Computed values

According to HSE06, Al substituting for Si (site 1 of 2) in Ge3Si2 (space group I-4m2) (1 in 20) (remark: doubtful: it includes the strain energy of another functional's geometry) has a substitution energy of 0.63 eV.
At the MACE-MPA-0 (machine-learned potential) level, As substituting for S (site 6 of 7) in TiMo3S7Se (space group Pm) (1 in 28) (remark: doubtful: it includes the strain energy of another functional's geometry) shows a substitution energy of 1.61 eV.
At the HSE06 level, a Sr atom occupying an Y lattice site (next to 12 Ni and 4 Y) in Y3Ni8Ag (space group No. 160) (1 of 9 replaced) (remark: doubtful: it includes the strain energy of another functional's geometry) shows a substitution energy of 1.66 eV.
According to r2SCAN+rVV10, a Se atom occupying an As lattice site (site 2 of 5) in InAl5As5Sb (space group No. 6) (1 of 20 replaced) has a substitution energy of 0.52 eV.
At the PBEsol level, Pt substituting for V in tetragonal scheelite BiVO4 (space group I41/a) (1 in 4) shows a substitution energy of 9.60 eV.
According to PBEsol, a Tl atom occupying a Sn lattice site (site 3 of 3) in Sn3Ge4 (space group No. 2) (1 of 12 replaced) has a substitution energy of 0.70 eV.
According to r2SCAN, a C atom occupying an O lattice site in ZrSiO4 (zirconium(IV) silicate) (space group No. 141) (1 of 24 replaced) has a substitution energy of 8.76 eV.
According to MACE-MPA-0 (machine-learned potential), a Zn atom occupying a Ge lattice site (9-fold site) in BaPd6Ge4 (space group No. 187) (1 of 12 replaced) has a substitution energy of 0.39 eV.
At the PET-OMat-S (machine-learned potential) level, an Au atom occupying a Co lattice site in L12 VCo3 (1 of 24 replaced) shows a substitution energy of 0.87 eV.
According to PBEsol, a P atom occupying a Si lattice site (site 3 of 4) in GeSi3 (space group No. 115) (1 of 24 replaced) has a substitution energy of 0.13 eV.
According to r2SCAN, a Ga atom occupying an Al lattice site in Ru3Al2B2 (space group No. 65) (1 of 10 replaced) has a substitution energy of 0.94 eV.
According to PBEsol, a Si atom occupying a Zn lattice site (12-fold site) in Zr3Zn3N (space group No. 227) (1 of 12 replaced) has a substitution energy of -0.67 eV.
According to optB88-vdW, a Fe atom occupying a vanadium lattice site in spinel Mg2VO4 (1 of 4 replaced) (remark: doubtful: it includes the strain energy of another functional's geometry) has a substitution energy of 2.60 eV.
According to HSE06+D3(BJ), a Br atom occupying a Se lattice site (site 2 of 2) in 4Hb-tantalum(IV) selenide (1 of 32 replaced) (remark: doubtful: the cells may differ in a second way, such as a distortion that only some of them made, so their differences needn't come from the stated change) has a substitution energy of -0.63 eV.
According to rev-vdW-DF2, an Au atom occupying a Mo lattice site in MoAl5 (space group No. 167) (1 of 8 replaced) (remark: doubtful: it includes the strain energy of another functional's geometry) has a substitution energy of 1.85 eV.
At the PBEsol level, Li substituting for Al in Pt3Al (space group I4/mcm) (1 in 8) shows a substitution energy of 1.56 eV.
At the vdW-DF3-opt2 level, a Mo atom occupying a Ti lattice site in TiCu2Al4 (space group No. 160) (1 of 4 replaced) (remark: doubtful: it includes the strain energy of another functional's geometry) shows a substitution energy of 0.12 eV.
According to r2SCAN+rVV10, a Fe atom occupying a Pt lattice site (site 1 of 4) in CoPt4Ni3Si8 (space group No. 6) (1 of 8 replaced) (remark: doubtful: it includes the strain energy of another functional's geometry) has a substitution energy of 1.04 eV.
According to r2SCAN+SOC, a Si atom occupying a Ge lattice site (site 1 of 2) in Ag4HgGe2S7 (space group No. 9) (1 of 4 replaced) has a substitution energy of -1.02 eV.
According to PET-MAD-S 1.6 (machine-learned potential), a Lu atom occupying a Ru lattice site in CsCl-type ruthenium monoaluminide (1 of 16 replaced) has a substitution energy of 0.61 eV.
According to HSE06, Hf substituting for Cu in delafossite ScCuO2 (space group R-3m) (1 in 7) (remark: doubtful: it includes the strain energy of another functional's geometry) has a substitution energy of 0.85 eV.
According to optB86b-vdW, a Pb atom occupying an In lattice site (site 1 of 2) in In4GaAlAs6 (space group No. 21) (1 of 8 replaced) (remark: doubtful: it includes the strain energy of another functional's geometry) has a substitution energy of 1.09 eV.
At the PBEsol level, N substituting for C (site 2 of 4) in SnSi5C6 (space group R3) (1 in 24) shows a substitution energy of 0.31 eV.
At the PBEsol level, a Ni atom occupying an Au lattice site in LaAuO (space group No. 129) (1 of 16 replaced) shows a substitution energy of 1.70 eV.